DFT results

## Re2Mo3C (space group P4132), r2SCAN structure
HSE06 + Boltzmann transport with a constant mean free path results
remark: the same calculation in r2SCAN missed its lab check
apparent carrier conc. n_Hall at 295 K (from magnitude of avg. RH): 6.75 ×10²² cm⁻³
Hall mobility at 295 K divided by the mean free path in nm: 0.466 cm² V⁻¹ s⁻¹

## GaNi2Lu6 (space group Immm), r2SCAN structure, axes a < b < c
LAK + Boltzmann transport with a constant mean free path results
remark: the same calculation in r2SCAN missed its lab check
apparent carrier conc. n_Hall at 295 K (from magnitude of avg. RH): 1.70 ×10²² cm⁻³
Hall mobility at 295 K divided by the mean free path in nm: 1.10 cm² V⁻¹ s⁻¹

## Ni6Lu3Si2 (space group Im-3m), r2SCAN structure
r2SCAN with spin–orbit coupling + Boltzmann transport with a constant mean free path results
remark: the same calculation in r2SCAN missed its lab check
apparent carrier conc. n_Hall at 295 K (from magnitude of avg. RH): 0.449 ×10²² cm⁻³
Hall mobility at 295 K divided by the mean free path in nm: 2.53 cm² V⁻¹ s⁻¹

## IrCaSi3 (space group I4mm), r2SCAN structure
r2SCAN with spin–orbit coupling + Boltzmann transport with a constant mean free path results
remark: the same calculation in r2SCAN missed its lab check
apparent carrier conc. n_Hall at 295 K (from magnitude of avg. RH): 3.90 ×10²² cm⁻³
Hall mobility at 295 K divided by the mean free path in nm: 1.00 cm² V⁻¹ s⁻¹

## B2 AlOs, r2SCAN structure
r2SCAN with spin–orbit coupling + Boltzmann transport with a constant mean free path results
remark: the same calculation in r2SCAN missed its lab check
apparent carrier conc. n_Hall at 295 K (from magnitude of avg. RH): 4.54 ×10²² cm⁻³
Hall mobility at 295 K divided by the mean free path in nm: 2.25 cm² V⁻¹ s⁻¹

## Os4LaAs12 (space group Im-3), r2SCAN structure
PBEsol + Boltzmann transport with a constant mean free path results
remark: the same calculation in r2SCAN missed its lab check
apparent carrier conc. n_Hall at 295 K (from magnitude of avg. RH): 0.402 ×10²² cm⁻³
Hall mobility at 295 K divided by the mean free path in nm: 5.06 cm² V⁻¹ s⁻¹

## Ni3AuSi6 (space group R-3m), r2SCAN structure
LAK + Boltzmann transport with a constant mean free path results
remark: the same calculation in r2SCAN missed its lab check; so anisotropic that a polycrystal's value can lie far from the mean
apparent carrier conc. n_Hall at 295 K (from magnitude of avg. RH): 2.45 ×10²² cm⁻³
Hall mobility at 295 K divided by the mean free path in nm: 1.41 cm² V⁻¹ s⁻¹

## Ta3B4 (space group Immm), r2SCAN structure, axes a < b < c
r2SCAN with spin–orbit coupling + Boltzmann transport with a constant mean free path results
remark: the same calculation in r2SCAN missed its lab check
apparent carrier conc. n_Hall at 295 K (from magnitude of avg. RH): 4.94 ×10²² cm⁻³
Hall mobility at 295 K divided by the mean free path in nm: 1.12 cm² V⁻¹ s⁻¹

## AlPt5P (space group P4/mmm), r2SCAN structure
LAK + Boltzmann transport with a constant mean free path results
remark: the same calculation in r2SCAN missed its lab check
apparent carrier conc. n_Hall at 295 K (from magnitude of avg. RH): 0.800 ×10²² cm⁻³
Hall mobility at 295 K divided by the mean free path in nm: 2.01 cm² V⁻¹ s⁻¹

## cubic Laves phase Al2Lu (space group Fd-3m), r2SCAN structure
r2SCAN with spin–orbit coupling + Boltzmann transport with a constant mean free path results
remark: the same calculation in r2SCAN missed its lab check
apparent carrier conc. n_Hall at 295 K (from magnitude of avg. RH): 2.12 ×10²² cm⁻³
Hall mobility at 295 K divided by the mean free path in nm: 2.06 cm² V⁻¹ s⁻¹

## NiBi2 (space group C2/m), r2SCAN structure, axes b < c < a
HSE06 + Boltzmann transport with a constant mean free path results
remark: the same calculation in r2SCAN missed its lab check; the mean Hall coefficient's sign depends on the scattering that is assumed
apparent carrier conc. n_Hall at 295 K (from magnitude of avg. RH): 3.73 ×10²² cm⁻³
Hall mobility at 295 K divided by the mean free path in nm: 0.979 cm² V⁻¹ s⁻¹

## Tl11Cd2Rb5 (space group Amm2), r2SCAN structure, axes a < c < b
PBEsol + Boltzmann transport with a constant mean free path results
remark: the same calculation in r2SCAN missed its lab check; may not be converged; so anisotropic that a polycrystal's value can lie far from the mean
apparent carrier conc. n_Hall at 295 K (from magnitude of avg. RH): 0.315 ×10²² cm⁻³
Hall mobility at 295 K divided by the mean free path in nm: 3.41 cm² V⁻¹ s⁻¹

## Heusler InZrCu2, r2SCAN structure
r2SCAN + Boltzmann transport with a constant mean free path results
remark: this method missed its lab check
apparent carrier conc. n_Hall at 295 K (from magnitude of avg. RH): 2.76 ×10²² cm⁻³
Hall mobility at 295 K divided by the mean free path in nm: 1.73 cm² V⁻¹ s⁻¹

## GaNiLu (space group Pnma), r2SCAN structure, axes b < a < c
r2SCAN + Boltzmann transport with a constant mean free path results
remark: this method missed its lab check; so anisotropic that a polycrystal's value can lie far from the mean
apparent carrier conc. n_Hall at 295 K (from magnitude of avg. RH): 3.19 ×10²² cm⁻³
Hall mobility at 295 K divided by the mean free path in nm: 1.35 cm² V⁻¹ s⁻¹

## SrCa2In2Ge (space group Cmcm), r2SCAN structure, axes a < b < c
r2SCAN + Boltzmann transport with a constant mean free path results
remark: this method missed its lab check; so anisotropic that a polycrystal's value can lie far from the mean
apparent carrier conc. n_Hall at 295 K (from magnitude of avg. RH): 0.442 ×10²² cm⁻³
Hall mobility at 295 K divided by the mean free path in nm: 4.16 cm² V⁻¹ s⁻¹

## Ca3Ag2Al7 (space group R-3m), r2SCAN structure
LAK + Boltzmann transport with a constant mean free path results
remark: the same calculation in r2SCAN missed its lab check; the mean Hall coefficient's sign depends on the scattering that is assumed
apparent carrier conc. n_Hall at 295 K (from magnitude of avg. RH): 9.71 ×10²² cm⁻³
Hall mobility at 295 K divided by the mean free path in nm: 0.398 cm² V⁻¹ s⁻¹

## ZnRh (space group Pm-3m), r2SCAN structure
r2SCAN with spin–orbit coupling + Boltzmann transport with a constant mean free path results
remark: the same calculation in r2SCAN missed its lab check
apparent carrier conc. n_Hall at 295 K (from magnitude of avg. RH): 3.79 ×10²² cm⁻³
Hall mobility at 295 K divided by the mean free path in nm: 2.25 cm² V⁻¹ s⁻¹

## AuCd3 (space group P63cm), r2SCAN structure
PBEsol + Boltzmann transport with a constant mean free path results
remark: the same calculation in r2SCAN missed its lab check
apparent carrier conc. n_Hall at 295 K (from magnitude of avg. RH): 5.84 ×10²² cm⁻³
Hall mobility at 295 K divided by the mean free path in nm: 0.682 cm² V⁻¹ s⁻¹

## Ta3S2 (space group Aem2), r2SCAN structure, axes c < a < b
HSE06 + Boltzmann transport with a constant mean free path results
remark: the same calculation in r2SCAN missed its lab check; its Fermi surface is small, so slight doping could change this greatly; it may really have a gap in this method; so anisotropic that a polycrystal's value can lie far from the mean
apparent carrier conc. n_Hall at 295 K (from magnitude of avg. RH): 0.0395 ×10²² cm⁻³
Hall mobility at 295 K divided by the mean free path in nm: 2.73 cm² V⁻¹ s⁻¹

## K6ZnBi5 (space group Pmmn), r2SCAN structure, axes a < c < b
LAK + Boltzmann transport with a constant mean free path results
remark: the same calculation in r2SCAN missed its lab check; without dispersion, so weakly bound layers or chains may lie too far apart; its Fermi surface is small, so slight doping could change this greatly; the mean Hall coefficient's sign depends on the scattering that is assumed; so anisotropic that a polycrystal's value can lie far from the mean; numerically unsure, as it hardly conducts in one direction
apparent carrier conc. n_Hall at 295 K (from magnitude of avg. RH): 0.430 ×10²² cm⁻³

## SnNiSc (space group P-62m), r2SCAN structure
LAK + Boltzmann transport with a constant mean free path results
remark: the same calculation in r2SCAN missed its lab check; so anisotropic that a polycrystal's value can lie far from the mean; numerically unsure, as it hardly conducts in one direction
apparent carrier conc. n_Hall at 295 K (from magnitude of avg. RH): 0.310 ×10²² cm⁻³

## Pd3CdO4 (space group Pm-3n), r2SCAN structure
r2SCAN with spin–orbit coupling + Boltzmann transport with a constant mean free path results
remark: the same calculation in r2SCAN missed its lab check; it has a gap, or nearly one, in some functional, so may be no metal; the mean Hall coefficient's sign depends on the scattering that is assumed
apparent carrier conc. n_Hall at 295 K (from magnitude of avg. RH): 0.354 ×10²² cm⁻³
Hall mobility at 295 K divided by the mean free path in nm: 1.38 cm² V⁻¹ s⁻¹

## NaZnSb (sodium zinc antimonide) (space group P4/nmm), r2SCAN structure
r2SCAN + Boltzmann transport with a constant mean free path results
remark: this method missed its lab check; it has a gap, or nearly one, in some functional, so may be no metal; so anisotropic that a polycrystal's value can lie far from the mean
apparent carrier conc. n_Hall at 295 K (from magnitude of avg. RH): 0.0317 ×10²² cm⁻³
Hall mobility at 295 K divided by the mean free path in nm: 13.4 cm² V⁻¹ s⁻¹

## Mo3Al2C (space group P4132), r2SCAN structure
r2SCAN with spin–orbit coupling + Boltzmann transport with a constant mean free path results
remark: the same calculation in r2SCAN missed its lab check
apparent carrier conc. n_Hall at 295 K (from magnitude of avg. RH): 0.778 ×10²² cm⁻³
Hall mobility at 295 K divided by the mean free path in nm: 3.28 cm² V⁻¹ s⁻¹